Simulation summary

At the rev-vdW-DF2//r2SCAN+rVV10 level, MoOCl$_4$ adsorbed on amorphous SiO$_2$ with 4.1 F per nm² (coverage 0.69 per nm², reacted: split into MoOCl3 (on O) and Cl (on Si), 1 Mo-Cl bond opened) (remark: not checked against measurements; one small patch, and a learned potential made the glass; the surface is metastable, as it has a lower form; other products may be lower) shows a reactive chemisorption energy, gas-phase reference (negative = exothermic) of -0.80 eV.

According to vdW-DF2, O$_2$ adsorbed on TiN(111) with a full monolayer of O at the next N lattice sites and 1/3 ML H bonded to the O (coverage 1.08 per nm², reacted: O2H (with H from the surface, on Ti)) (remark: not checked against measurements; an idealized termination; other products may be lower) has a reactive chemisorption energy, gas-phase reference (negative = exothermic) of -3.39 eV.

At the rev-vdW-DF2//r2SCAN+rVV10 level, Pt(MeCp)Me3 adsorbed on bare Si0.5Ge0.5(100), with buckled dimers (p(2×2)) (coverage 0.82 per nm², reacted: split into PtC8H13 (on Ge and Si) and CH3 (on Si), 4 Pt-C bonds opened) (remark: the same calculation in r2SCAN+rVV10 missed its lab check; one random arrangement of the alloy; other products may be lower) shows a reactive chemisorption energy, gas-phase reference (negative = exothermic) of -2.48 eV.

According to HSE06-D3//r2SCAN+rVV10, CF$_2$/Si(111):CH$_3$, with each top-layer Si bonded to a single CH$_3$ (coverage 0.87 per nm², reacted: C2H3F2 (with CH3 from the surface, on Si)) (remark: not checked against measurements; other products may be lower) has a reactive chemisorption energy, gas-phase reference (negative = exothermic) of -2.10 eV.

At the ωB97M-V//r2SCAN+rVV10 level, SiMe3Cl adsorbed on Ge(100)-(2×1), with one OH and one H on each dimer, and every OH on the same side of the row (coverage 0.78 per nm², reacted: split into SiC3H9 (on O) and Cl (unbound), 1 Si-Cl bond opened) (remark: not checked against measurements; other products may be lower) shows a reactive chemisorption energy, gas-phase reference (negative = exothermic) of -0.98 eV.

At the RPBE-D3//r2SCAN+rVV10 level, CF2 adsorbed on hydroxylated monoclinic HfO2(001), with 7.6 bridging OH per nm² (coverage 0.95 per nm², reacted: split into CF (on Hf and O) and F (on Hf), 1 C-F bond opened) (remark: not checked against measurements; other products may be lower) shows a reactive chemisorption energy, gas-phase reference (negative = exothermic) of -2.33 eV.

According to rev-vdW-DF2//r2SCAN+rVV10, SiH$_3$Cl adsorbed on a bare anatase TiO$_2$(101) slab (coverage 0.86 per nm², reacted: split into SiH3 (on O) and Cl (on Ti), 1 Si-Cl bond opened) (remark: not checked against measurements; other products may be lower) has a reactive chemisorption energy, gas-phase reference (negative = exothermic) of -1.01 eV.

According to ωB97M-V//r2SCAN+rVV10, 2,2,6,6-tetramethyl-3,5-heptanedione (enol) adsorbed on bare Cu2O(111) (coverage 0.81 per nm², reacted: split into C11H19O2 (on Cu) and H (on O), 1 O-H bond opened) (remark: other products may be lower) has a reactive chemisorption energy, gas-phase reference (negative = exothermic) of -2.40 eV.

According to r2SCAN+rVV10, CF$_2$ on hydroxylated monoclinic ZrO$_2$($\bar{1}$11) with 4.5 bridging OH per nm² (coverage 0.75 per nm², reacted: split into CHOF (with OH from the surface, on Zr) and F (on Zr), 1 C-F bond opened) (remark: not checked against measurements; other products may be lower) has a reactive chemisorption energy, gas-phase reference (negative = exothermic) of -1.97 eV.

According to r2SCAN+rVV10, F$_2$ adsorbed on a bare TiSi$_2$ (C54) (001) slab (coverage 0.64 per nm², reacted: split into 2 × F (on Ti), 1 F-F bond opened) (remark: not checked against measurements; the thin slab distorts; the surface is metastable, as it has a lower form) has a reactive chemisorption energy, gas-phase reference (negative = exothermic) of -9.69 eV.

According to rev-vdW-DF2, NF3 adsorbed on bare θ-TaN(0001), ending in Ta (coverage 1.12 per nm², reacted: split into N (on Ta) and 3 × F (on Ta), 3 F-N bonds opened) (remark: the same calculation in r2SCAN+rVV10 missed its lab check; the surface is metastable, as it has a lower form; other products may be lower) has a reactive chemisorption energy, gas-phase reference (negative = exothermic) of -15.47 eV.

At the HSE06-D3//r2SCAN+rVV10 level, AlMe3 adsorbed on fluorinated α-Al2O3(0001), with 5.1 terminal F and 5.1 bridging F per nm² (coverage 0.73 per nm², reacted: split into AlC2H6 (on F) and CH3 (on Al), 1 Al-C bond opened) (remark: not checked against measurements; counts from the monomer, though the vapour can be largely dimers; other products may be lower) shows a reactive chemisorption energy, gas-phase reference (negative = exothermic) of -2.39 eV.